DFT results

formula & symmetry & case & method & remark & result \\
\hline
LuY₂CuO₆ & Cmme & neutral vacant oxygen site & r²SCAN & - & change in total cell magnetization due to one vacancy 2 Bohr magnetons \\
CaMgMo₆S₈ & P1 & neutral vacant sulfur site, S-rich & r2SCAN+rVV10 & - & ΔEf 3.6 eV \\
ilmenite-type TiSnO₃ & - & hydrogen interstitial defect & the study of a defect (r2SCAN+rVV10, against HSE06's band edges) & - & defect formation enthalpy at mid-gap EF under the growth conditions most favourable to the defect 1.25 eV \\
ScInO₃ & R-3 & - & a search for surface states (r2SCAN) & may differ on a face or cut of like energy & computed energy range of the band gap covered by surface states 0.58 eV; computed in-gap extent of occupied surface states above the bulk VBM 0.33 eV; computed extension of empty surface states into the gap from the conduction band edge 0.26 eV \\
CsReO4 & Pbcn & (121) surface & r2SCAN+rVV10 & - & surface formation energy 0.2 J/m2 \\
(001)-oriented SnP₂S₇ surface & C2 & - & HSE06, as a correction to r2SCAN+rVV10 & - & IP (HSE06, most stable facet) 6.91 eV; HSE06 electron affinity 4.39 eV \\
Cs₃CaSn₂Br₉ & Ima2 & - & r2SCAN+rVV10 & - & computed E_gap 1.4 eV \\
CsZr₃Te₂ & P4/nmm & - & rev-vdW-DF2 & - & density 4.92 g/cc; energy above the lowest-energy combination of other phases 64 meV per atom; N(EF) 0.63 per eV per atom \\
Ni₃MoO₆ & R3 & - & r2SCAN+U & - & K0 172 GPa \\
iridium ditelluride & P-3m1 & - & r2SCAN+rVV10 & - & ΔHf -0.3 eV atom⁻¹ \\
LaNi₄B & P6/mmm & hydrogen interstitial defect & r²SCAN & - & binding energy of an extra hydrogen atom to the host lattice 0.33 eV; relaxation volume Ω_rel of an interstitial hydrogen atom 2.7 Å3; total magnetic moment of the cell with one extra H atom relative to the pristine cell 0.00 Bohr magnetons \\
LaGaTe₂ & P2₁/m & - & r²SCAN & - & computed E_gap 1.3 eV \\
SrTiV₂O₈ & C2/c & no spin & r²SCAN & - & ΔHf -3.0 eV atom⁻¹ \\
CaPt₂Al & Cmcm & - & r²SCAN & - & ΔHf -1.0 eV atom⁻¹ \\
(113)-oriented BaLa₂Fe₂O₇ surface & P4₂/mnm & - & r2SCAN+U & - & surface formation energy 1.2 J/m2 \\
Zr₃₂Au₁₄C₁₆PS & P2₁/m & - & r²SCAN & - & energy above the lowest-energy combination of other phases 77 meV per atom; cohesive energy 6.43 eV atom⁻¹; N(EF) 0.57 per eV per atom \\